Computed values

[a learned potential (on structures that it relaxed and DFT didn't)] cubic magnesium hexafluorozirconate, ion: Mg, by: vacancy, directions: 1: migration barrier for Mg by vacancies along the easiest path, by a learned potential = 2.05 eV